Computed values

## a Si dangling bond (backed by three N) near the interface of Si3N4 on the polar faces of GaN, 1.0 Å into the amorphous Si3N4 from interface 2, the N face, (000-1), of GaN against Si3N4, total charge 0, reaction: Si-H + H2O → Si-OH + H2
HSE06 + transition-state theory with a kT/h prefactor results
remark: one path at one site in one model; not checked against measurements
log10 of the zero-point-energy-corrected forward reaction frequency in Hz (s⁻¹) at 125 °C: -8.7
log10 of the zero-point-energy-corrected forward reaction frequency in Hz (s⁻¹) at 400 °C: 0.4
log10 k_−1 (k_−1 in s⁻¹, reverse step, ZPE-corrected) at 125 °C: -5.5
log10 k_−1 (k_−1 in s⁻¹, reverse step, ZPE-corrected) at 400 °C: 2.3

## Si dangling bond bonded to two O atoms and one Si atom near the interface between SiO₂ and Si(110), 1.4 Å into the amorphous SiO2 from interface 1, total charge 0, reaction: Si• + HCl → Si-Cl + H
HSE06 + transition-state theory with a kT/h prefactor results
remark: one path at one site in one model; not checked against measurements
log10 of the zero-point-energy-corrected forward reaction frequency in Hz (s⁻¹) at 125 °C: 5.9
log10 of the zero-point-energy-corrected forward reaction frequency in Hz (s⁻¹) at 400 °C: 9.0
log10 k_−1 (k_−1 in s⁻¹, reverse step, ZPE-corrected) at 125 °C: 3.7
log10 k_−1 (k_−1 in s⁻¹, reverse step, ZPE-corrected) at 400 °C: 7.7